Calculated properties

1. clean β-Si3N4(0001) surface, C atom (in C6H17N2Si; bonded to 3 H and N; C-N 1.50 Å; one of 3 alike) of reacted SiMe2(NMe2)2 (split into C6H17N2Si (on N and Si) and H (on N)), adsorbed at an areal density of 0.67/nm²: HSE06 ΔSCF on r2SCAN+rVV10 geometries (remark: its lab check passed, but had no case like this; the surface is metastable, as it has a lower form; other products may be lower) C 1s BE (vs. E_vac of the adsorbate-free surface, one-point calibration to experiment) 291.68 eV
2. α-cristobalite SiO2(101) slab with single (Q3) silanols at a coverage of 4.9 nm⁻², C atom (bonded to 3 H and C; one of 2 alike) of intact adsorbed InMe2(OiPr), adsorbed at an areal density of 0.61/nm²: PBEsol ΔSCF on r2SCAN+rVV10 geometries (remark: its lab check passed, but had no case like this; at best metastable, as a reacted form is lower) C 1s BE (vs. E_vac of the adsorbate-free surface, one-point calibration to experiment) 290.11 eV
3. Ru(0001) (clean surface), C atom (bonded to H and 2 C, and to 2 Ru of the surface) of intact adsorbed ZrCp(NMe2)3, adsorbed at an areal density of 0.99/nm²: PBEsol ΔSCF on r2SCAN+rVV10 geometries (remark: its lab check passed, but had no case like this; partly dissociated, with a bond stretched by over 18%) BE(C 1s) relative to the Fermi edge with single-line experimental calibration 284.49 eV
4. amorphous HfO2 with 6.7 F per nm², C atom (bonded to 3 H and Si; one of 2 alike) of intact adsorbed SiMe2(NMe2)2, coverage 0.84 per nm²: PBEsol ΔSCF on r2SCAN+rVV10 geometries (remark: its lab check passed, but had no case like this; one small patch, and a learned potential made the glass; the surface is metastable, as it has a lower form) C 1s BE (vs. E_vac of the adsorbate-free surface, one-point calibration to experiment) 290.50 eV